DFT results

When the band of the Si-O stretch of OH bonded to Si (mixed with the motion of the slab's own bonds; the lower in wavenumber of 2 such; 4 modes per cell) at the reacting site before the step O-H* + SiMe2(NMe2)2 → O-SiMe(NMe2)2* + CH4 on amorphous SiO2 with 4.1 OH/nm² (1.5 nm² cell) is calculated with rev-vdW-DF2 (remark: such values missed their lab check in r2SCAN+rVV10; one small patch, and a learned potential made the glass), the ω_harm (intensity-weighted mean) is 935 cm^-1. We ran transition-state theory on rev-vdW-DF2//r2SCAN+rVV10 on the etch step CH3Cl(g) → CH3 (on 1 Al and 2 Ru) + Cl (on 2 Ru) (CH3Cl breaking its C-Cl bond) on bare RuAl(110) (1.00 nm² cell) (remark: not checked against measurements; its electronic state is in doubt; r2SCAN+rVV10's magnetism here may be an artefact) and found that its lg(r/s⁻¹) per free surface site at 250 °C, starting from the gas at a pressure of 1 Torr is 3.2, its lg(r/s⁻¹) per free surface site at 600 °C, starting from the gas at a pressure of 1 Torr is 3.6, its log10 of the rate coefficient in s⁻¹ for crossing the activation barrier from the adsorbed state, 25 °C is 2.8, its log10 of the rate coefficient in s⁻¹ for crossing the activation barrier from the adsorbed state, 250 °C is 7.5 and its log10 of the rate coefficient in s⁻¹ for crossing the activation barrier from the adsorbed state, 600 °C is 10.2. We ran PBE0-D3(BJ)//ωB97X-D3(BJ) on the gas-phase ligand exchange Mo((CH3)3CN)2(N(CH3)2)2 + SiH(CH3)3 → MoH((CH3)3CN)2(N(CH3)2) + Si(CH3)3(N(CH3)2) (remark: not checked against measurements) and found that its reaction enthalpy ΔHr (298 K) is 4.2 kJ mol⁻¹. When SiH2I2* → SiH2I* + I* over Si-terminated tetragonal MoSi2(112) in the presence of 9.7 CO per nm² (1.24 nm² cell) is calculated with rev-vdW-DF2 (remark: the layer has a lower arrangement that the search missed; the barrier may be too high, as the path starts above the reactants' lowest state; the surface itself rearranges; counts from the reactant's rearranged layer; the top may be too high, as its layer is in a higher form than the reactant's; may include a further rebuilding of the surface), the Si-I bond length in the transition state (breaking bond) is 2.67 angstrom, the imaginary frequency of the transition state (magnitude, rigid slab) is 31 cm^-1, the Bader charge on the adsorbate in the transition state (net) is 0.13 e and the ZPVE correction to the forward barrier height is -0.02 eV. We ran LC-ωPBE-D3(BJ)/SMD//B3LYP-D4 on aqueous-phase rupture of the W–N linkage in WO2(OH)-NHWO2OH, a molecular model of surface-oxidised tungsten nitride, by HF together with H3O⁺ (3 further explicit waters, etchant at 1 mol/L, its parts already together, a path on which the metal first binds the new group) (remark: this method missed its lab check; includes the metal's uptake of water; the metal may hold too few waters; forms with a further bridge, which can be much lower, were left out) and found that its ΔGRC relative to isolated reactants (T = 25 °C) is -52.4 kJ mol⁻¹, its ΔG at 25 °C from the separated reactants to the first transition state (W–F bond formation with hydrogen transfer) is -38.0 kJ mol⁻¹, its Gibbs free energy of the intermediate (bond intact, new non-water ligand on the metal) relative to the separated reactants at 25 °C is -82.3 kJ mol⁻¹, its ΔG of TS2 vs. separated reactants (W–N cleavage, 25 °C) is -48.7 kJ mol⁻¹ and its Gibbs free energy change from the separated reactants to the product complex at 25 °C is -150.0 kJ mol⁻¹. When Ti_W in freestanding 1L WS2 (2H phase, biaxial strain ε = −2%) is calculated with rev-vdW-DF2, the q at EF = E_VBM + Eg/2 is -1 e. When the N_O–Zn_Sn complex in rutile tin dioxide (charge 0, spin 1/2, about C1 symmetry, nucleus: O with 1 N at 1.34 Å, 1 Zn at 2.15 Å and 1 Sn at 2.27 Å, part of the defect, 1.34 Å from the atom with the most spin) is calculated with r2SCAN on HSE06 geometries, the site spin magnetisation (Voronoi-cell integration) is 0.240 electrons. When the Si_Hf–Y_Hf complex in hafnium oxide (HfO2) (space group Pca2_1) (charge -1, C1 symmetry, local vibrational mode: the highest of 3, mainly a stretch of O-Si) is calculated with r²SCAN, the fraction of the mode's kinetic energy on a nearby O atom is 0.39, the fraction of the mode's kinetic energy on an O atom 1.68 Å from the defect's Si (larger fraction of 2 such atoms) is 0.20, the proportion of the vibrational mode's kinetic energy localised on the silicon of the defect is 0.13 and the fraction of the mode's kinetic energy on an O atom 1.68 Å from the defect's Si (smaller fraction of 2 such atoms) is 0.03. We ran LAK on r2SCAN geometries on a Ga atom (bonded to 4 O; 3.46 Å from the defect) at an O vacancy (charge 0; the missing O was bonded to 2 Ga and 2 Zn; nearest metals Ga at 1.5 Å, Zn at 1.5 Å, Ga at 1.9 Å, Zn at 2.9 Å and Ga at 3.5 Å) in amorphous GaZnO_x (Ga/Zn = 1/2) (remark: such values missed their lab check; a learned potential made the glass) and found that its C_Q (e²qQ/h) of ⁷¹Ga is 13.5 MHz. When a single Pd adatom on bare NiAl(110) is calculated with r2SCAN+rVV10 (remark: this method missed its lab check on barriers), the hopping diffusion barrier E_hop along the lowest-barrier direction is 0.373 eV. We ran HSE06 ΔSCF on r2SCAN geometries on an O atom (neighbours Zn at 1.98 Å (which has 5 O), Zn at 1.99 Å (5 O), In at 2.09 Å (6 O), In at 2.40 Å (5 O); 2.6 Å from the defect) at an O vacancy holding one H (charge -1; as H on metal; the missing O was bonded to 1 In and 2 Ga; nearest metals Ga at 1.7 Å, Ga at 1.8 Å, In at 2.4 Å, Zn at 2.8 Å and Zn at 3.2 Å) in glassy InGaZnO4 (remark: not checked against measurements; a learned potential made the glass; metals trap two of the electrons, and in HSE06 such forms are almost never as stable as charge +1; without the cell's charged background, about 0.2 eV higher per unit of positive charge) and found that its ΔBE(O 1s) relative to the O mean in the defect-free film is -0.58 eV. When Be on B's site next to C on N's site in BN (space group F-43m) (in its lowest form at each charge) is calculated with HSE (remark: the pair may not be bound; not checked against measurements), the CTL (-1/-2) referenced to the valence band edge, cell volume changed hydrostatically by -1.5% is 3.301 eV, the CTL (-1/-2) referenced to the valence band edge, cell volume changed hydrostatically by +1.5% is 3.254 eV, the Ev-referenced -1/-2 charge-state transition energy at -2% biaxial strain in the (001) plane, most favourable orientation is 3.235 eV, the Ev-referenced -1/-2 charge-state transition energy at +2% biaxial strain in the (001) plane, most favourable orientation is 3.055 eV, the ε(-1/-2) − E_VBM for the lowest-energy orientation under [110] uniaxial stress at -1% strain is 3.263 eV and the ε(-1/-2) − E_VBM for the lowest-energy orientation under [110] uniaxial stress at +1% strain is 3.238 eV. When the adsorbed product of the step WF6 → WF5* + F* on Rh(111) (clean surface) (coverage 1.01 per nm²) is calculated with r2SCAN on r2SCAN+rVV10 geometries (remark: the product may have lower forms), the work function of the adsorbate-covered surface is 6.24 eV. We ran harmonic transition-state theory on optB88-vdW//rev-vdW-DF2 on the elementary step SiCl4* → SiCl3* + Cl* on the Co/Si-terminated CoSi(100) surface precovered by 3.2 Me-amd nm⁻² (1.56 nm² cell, Me-amd: N,N'-dimethylacetamidinate) (remark: the same calculation in rev-vdW-DF2 missed its lab check on clean surfaces' barriers; the layer has a lower arrangement that the search missed; the barrier may be too low, as DFT didn't follow the whole path; a lower path may have been missed; may be too fast, as any rise to the separated fragments isn't counted) and found that its log10 kf(200 °C) in s⁻¹ is 9.4, its log10 kf(300 °C) in s⁻¹ is 10.0 and its log10 kf(400 °C) in s⁻¹ is 10.5. When hydrogen interstitial defect in a-In-W-O, In/W = 5/1 (165-atom sample no. 1, Fermi level at the conduction band minimum, against ½H2) is calculated with HSE06 (relaxed in HSE06) (remark: a learned potential made the glass; the activation energy is too high, to judge by measurements on In-Ga-Zn oxides), the E_f + Em (lowest formation energy, long-range migration barrier), q = +1 is 0.44 eV. We ran LDA + Kubo-Greenwood on PBEsol geometries on amorphous Ir60Ta15N25 (melt-quenched, atoms at rest) (remark: the same calculation in r2SCAN missed its lab check on glasses; its elements have begun to separate, so it may depend on the cell's size; a learned potential made the glass) and found that its ρ_res is 171 uOhm cm.